First-principles data

Calculations on interstitial He in Mg2GaPN4 (Pmn21) with r²SCAN yield a binding energy of one added He atom of -1.37 eV, a volume that one added He atom takes up of 3.2 Å³ and a change of the cell's net moment with one He atom added of 0.00 μB. With r²SCAN, we obtain for Ni$_{5}$Co$_{3}$O$_{16}$ (R$\bar{3}$m) a density of 4.99 g/cm³, an energy above competing phases of 72 meV/atom, a cohesive energy of 4.36 eV/atom and a states at Fermi level of 0.23 per eV per atom. Calculations on the (1 0 0) surface of MoAlSi (C2) with r²SCAN yield a surface energy of 2.30 J/m2. With r2SCAN+U, we obtain for Ca$_{6}$Mn$_{5}$TiO$_{18}$ (P2$_{1}$/c) (remark: the magnetic order is undecided) a magnetic moment of 0.00 μB/atom.